First-principles data

PBEsol ΔSCF on r2SCAN+rVV10 geometries predicts that a Cl atom (bonded to B; one of 3 alike) of intact adsorbed BCl3 on amorphous Si$_2$N$_2$O surface bearing 1.7 NH$_2$, 3.4 OH and 3.4 NH nm⁻² (coverage 0.85 per nm²) (remark: not checked against measurements; one small patch, and a learned potential made the glass; the surface is metastable, as it has a lower form; a bond of the surface opens) has a core-level Cl 2p3/2 binding-energy shift (relative to Cl bonded to B in gaseous BCl3) of -3.55 eV.

rev-vdW-DF2 predicts that a 6-atom Re cluster on monolayer WS2 (lowest form found, unreacted with the surface) (remark: the same calculation in r2SCAN+rVV10 missed its lab check) has an energy per atom relative to the bulk metal of 3.15 eV and a binding energy per atom against free atoms (positive if bound) of 4.93 eV.